Computed values

Formula, Symmetry, Case, Method, Remark, Result
TaRhNi, "P63/mmc, no. 194", -, SCAN+rVV10, doubtful, density of states within about 0.2 eV of the Fermi level 0.324 states/eV per atom
Zr2VCN, "C2, no. 5", -, HSE, -, density of states within about 0.2 eV of the Fermi level 0.274 states/eV per atom
W2Ti, "Cmcm, no. 63", -, optB86b-vdW, -, density of states within about 0.2 eV of the Fermi level 0.865 states/eV per atom
Au2RuBr6, R-3, on the lattice of Ag2RuBr6, optB88-vdW, -, density of states within about 0.2 eV of the Fermi level 1.146 states/eV per atom; spin polarisation near the Fermi level -6.20 %; largest spin moment on one atom 0.325 μB
ZrTiMoPd, "F-43m, no. 216", -, HISS, -, density of states within about 0.2 eV of the Fermi level 0.331 states/eV per atom; mean Fermi velocity 4.545 10⁵ m/s
WTa2, "P-1, no. 2", -, HISS, -, density of states within about 0.2 eV of the Fermi level 0.697 states/eV per atom
ZrAgGa2, P4/mmm, -, HSE, -, density of states within about 0.2 eV of the Fermi level 0.270 states/eV per atom; mean Fermi velocity 7.814 10⁵ m/s
Rb3O4F, "I4/mmm, no. 139", -, MS-B86bl, -, density of states within about 0.2 eV of the Fermi level 1.746 states/eV per atom
NbNiCu2, Pmmn, -, r²SCAN+rVV10, -, density of states within about 0.2 eV of the Fermi level 0.581 states/eV per atom
W2VMoC4, "R3m, no. 160", -, GGA-PBEsol, -, density of states within about 0.2 eV of the Fermi level 0.548 states/eV per atom; shear modulus (Hill average) 182.6 GPa; Young's modulus (Hill average) 469.1 GPa; elastic constant C11 601.1 GPa; elastic constant C12 206.6 GPa; elastic constant C13 279.6 GPa
zinc-blende SnGe, -, external pressure of 2 GPa, r²SCAN+D3(BJ), -, density of states within about 0.2 eV of the Fermi level 0.008 states/eV per atom
VHfCN, "I-4m2, no. 119", keeping the TiHfCN lattice, r²SCAN+SOC, -, density of states within about 0.2 eV of the Fermi level 0.444 states/eV per atom